First-principles data

Formula & System & Method & Remark & Result \\
\hline
RuCl₄* → RuCl₃* + Cl* over RuSi(110) in the CsCl structure type, Ru/Si-terminated, carrying 16.5 Ru/nm² & slab cell with a surface area of 0.97 nm² & r2SCAN+rVV10//rev-vdW-DF2 & the same calculation in rev-vdW-DF2 missed its lab check on clean surfaces' barriers; the program warned about an electronic state; an adsorbed state may be short-lived; it may split as it lands; may be bound too weakly, as this method favours another spin & activation energy (Ea) relative to the adsorbed reactant state 0.07 eV \\
reaction Al(N(CH3)2)(Me-amd)* → Al(Me-amd)* + N(CH3)2* on Al-terminated NiAl(100) & Me-amd: N,N'-dimethylacetamidinate & optB88-vdW//rev-vdW-DF2 & the same calculation in rev-vdW-DF2 missed its lab check & activation energy (Ea) relative to the adsorbed reactant state 0.83 eV \\
CoH(PF₃)₄* dissociation to CoH(PF₃)₃* and PF₃* on Co–Si-terminated CoSi(100) with an adlayer of 20.5 Co atoms nm⁻² & slab cell with a surface area of 1.56 nm² & optB88-vdW//rev-vdW-DF2 & the same calculation in rev-vdW-DF2 missed its lab check on clean surfaces' barriers; it may split as it lands; the path may rise further; only an estimate, as no saddle converged; further bonds break past the saddle & activation energy (Ea) relative to the adsorbed reactant state 0.38 eV \\
SiH₃* → SiH₂* + H* on the Si/Ti-terminated C54-TiSi₂(131) surface (lattice parameters a < b < c) & - & r2SCAN+rVV10//rev-vdW-DF2 & the same calculation in rev-vdW-DF2 missed its lab check & activation energy (Ea) relative to the adsorbed reactant state 0.40 eV \\
the reaction Si2Cl6* → 2 SiCl3* on Si-terminated PtSi(011) (axes b < a < c) precovered with 3.8 PF3 per nm² & 1.58 nm² cell & optB88-vdW//rev-vdW-DF2 & the same calculation in rev-vdW-DF2 missed its lab check on clean surfaces' barriers; the layer has a lower arrangement that the search missed; the surface itself rearranges; only an estimate, as no saddle converged & activation energy (Ea) relative to the adsorbed reactant state 0.93 eV; saddle-point energy with respect to the gaseous reactant 0.22 eV \\
SiClCH3(ads) → SiCH3(ads) + Cl(ads) on Ti5Si3(0001) with mixed Si/Ti termination & - & optB88-vdW//rev-vdW-DF2 & the same calculation in rev-vdW-DF2 missed its lab check; the program warned about an electronic state; the barrier may be too low, as DFT didn't follow the whole path; the saddle is mainly another motion than the bond's breaking & activation energy (Ea) relative to the adsorbed reactant state 0.19 eV \\
H₂* dissociation to 2 H* on acac/Mo(321) at 2.4 acac/nm² & 1.67 nm² cell, acac: acetylacetonate & r2SCAN+rVV10//rev-vdW-DF2 & the same calculation in rev-vdW-DF2 missed its lab check on clean surfaces' barriers; it may split as it lands & activation energy (Ea) relative to the adsorbed reactant state 0.04 eV \\
splitting of Ta(CH₂)* into Ta* and CH₂* on the N-terminated (101̄1) facet of ε-TaN & - & rev-vdW-DF2 & this method missed its lab check & activation energy (Ea) relative to the adsorbed reactant state 0.78 eV \\
reaction NiCp2* → Ni(Cp)* + (Cp)* on Ni/Si-terminated NiSi(111) precovered with 1.3 (Cp) per nm² & slab cell with a surface area of 1.54 nm² & rev-vdW-DF2 & this method missed its lab check on clean surfaces' barriers; the saddle is mainly another motion than the bond's breaking & activation energy (Ea) relative to the adsorbed reactant state 1.11 eV \\
the reaction cyclo[CH2CHCHCH2CHCHCHCH]* → cyclo[CH2CHCHCHCHCHCHCH]* + H* on Rh(100) & - & RPBE//rev-vdW-DF2 & - & activation energy (Ea) relative to the adsorbed reactant state 0.61 eV; saddle-point energy with respect to the gaseous reactant -0.95 eV \\
the reaction CH3CH2I* → C2H5* + I* on Ru(0001) precovered with 5.9 Cl per nm² & 1.02 nm² cell & RPBE//rev-vdW-DF2 & - & activation energy (Ea) relative to the adsorbed reactant state 1.30 eV; reverse barrier referenced to the products adsorbed separately 1.78 eV; ΔETS relative to the clean surface (gas-phase reference for both) 1.43 eV \\
the reaction H2* → 2 H* on Si-terminated NiSi2(111) precovered with 7.8 Cl per nm² & 1.15 nm² cell & optB88-vdW//rev-vdW-DF2 & the same calculation in rev-vdW-DF2 missed its lab check on clean surfaces' barriers; a stray imaginary mode, so a lower structure may lie near; DFT didn't follow the whole path & activation energy (Ea) relative to the adsorbed reactant state 1.18 eV; reverse barrier referenced to the products adsorbed separately 0.77 eV; saddle-point energy with respect to the gaseous reactant 1.12 eV \\
surface reaction NbF₅(a) → NbF₄(a) + F(a) on the Si termination of NbSi₂(101̄2) in the presence of 13.7 preadsorbed Si atoms per nm² & slab cell with a surface area of 1.53 nm² & RPBE//rev-vdW-DF2 & a ligand has nearly left the adsorbed molecule; the layer has a lower arrangement that the search missed; the top lies below the separated reactants or products & activation energy (Ea) relative to the adsorbed reactant state -0.04 eV \\
reaction TiCpCl3* → TiCpCl2* + Cl* on Al-terminated γ-TiAl(110) precovered with 6.6 H per nm² & slab cell with a surface area of 1.37 nm² & RPBE//rev-vdW-DF2 & the layer rearranges into a lower form than its reference; counts from the reactant's rearranged layer; the top may be too high, as its layer is in a higher form than the reactant's & activation energy (Ea) relative to the adsorbed reactant state 0.14 eV \\
CH₃CHCHC* → CH₂CHCHC* + H* on the Mo/Si-terminated (110) surface of tetragonal MoSi₂ & - & r2SCAN+rVV10//rev-vdW-DF2 & the same calculation in rev-vdW-DF2 missed its lab check & activation energy (Ea) relative to the adsorbed reactant state 1.14 eV \\
reaction TiO(CH3CH(CH3)O)3* → Ti(CH3CH(CH3)O)3* + O* on N/Ti-terminated TiN(100) & - & rev-vdW-DF2 & this method missed its lab check & activation energy (Ea) relative to the adsorbed reactant state 2.48 eV \\
RhF₆* ⟶ RhF₅* + F* on a 20.2 nm⁻² Rh-precovered, Si-terminated RhSi(011) surface (MnP type, b < a < c) & slab cell with a surface area of 1.58 nm² & rev-vdW-DF2 & this method missed its lab check on clean surfaces' barriers; an adsorbed state may be short-lived & activation energy (Ea) relative to the adsorbed reactant state 0.30 eV \\
Si₃H₈(a) → SiH₃SiHSiH₃(a) + H(a) on Si-terminated TaSi₂(101̄2) predosed to a coverage of 15.7 F atoms/nm² & slab cell with a surface area of 1.53 nm² & r2SCAN+rVV10//rev-vdW-DF2 & the same calculation in rev-vdW-DF2 missed its lab check on clean surfaces' barriers; the surface itself rearranges; the layer rearranges into a lower form than its reference; an adsorbed state may be short-lived; it may split as it lands; the layer has a lower arrangement that the search missed; counts from the reactant's rearranged layer; the top may be too high, as its layer is in a higher form than the reactant's; the search may have missed a lower arrangement of the layer; may include a further rebuilding of the surface & activation energy (Ea) relative to the adsorbed reactant state 1.19 eV \\
COH* → CO* + H* on the Al-terminated Ni₂Al₃(101̄1) surface & - & r2SCAN+rVV10//rev-vdW-DF2 & the same calculation in rev-vdW-DF2 missed its lab check & activation energy (Ea) relative to the adsorbed reactant state 1.28 eV \\
IrCl₃* dissociation to IrCl₂* + Cl* on CO/Ir(111) with 7.8 CO species/nm² & slab cell with a surface area of 1.03 nm² & rev-vdW-DF2 & this method missed its lab check on clean surfaces' barriers; the layer rearranges into a higher form than its reference, and a lower one may exist & activation energy (Ea) relative to the adsorbed reactant state 0.50 eV; saddle-point energy with respect to the gaseous reactant -2.89 eV; ΔETS relative to the clean surface (gas-phase reference for both) 1.44 eV \\
Al(N(CH₃)₂)I(ads) → AlI(ads) + N(CH₃)₂(ads) on D0₂₃ ZrAl₃(110) (Al-terminated) & - & rev-vdW-DF2 & this method missed its lab check & activation energy (Ea) relative to the adsorbed reactant state 0.93 eV \\
RhCl₃* → RhCl₂* + Cl* on Al/Rh-terminated RhAl(110) with 7.9 preadsorbed CH₃ per nm² & slab cell with a surface area of 1.01 nm² & r2SCAN+rVV10//rev-vdW-DF2 & the same calculation in rev-vdW-DF2 missed its lab check on clean surfaces' barriers; an adsorbed state may be short-lived & activation energy (Ea) relative to the adsorbed reactant state 0.65 eV \\
decomposition of adsorbed SiClCH₂CHCH₂ to adsorbed CH₂CHCH₂ and adsorbed SiCl on Co/Si-terminated CoSi₂(110) & - & optB88-vdW//rev-vdW-DF2 & the same calculation in rev-vdW-DF2 missed its lab check; the surface itself rearranges & activation energy (Ea) relative to the adsorbed reactant state 1.19 eV \\
Pt(cod)* → Pt(cyclo[CH₂CH₂CHCHCH₂CHCHCH])* + H* on Pt(111) & cod: 1,5-cyclooctadiene & RPBE//rev-vdW-DF2 & - & activation energy (Ea) relative to the adsorbed reactant state 1.40 eV \\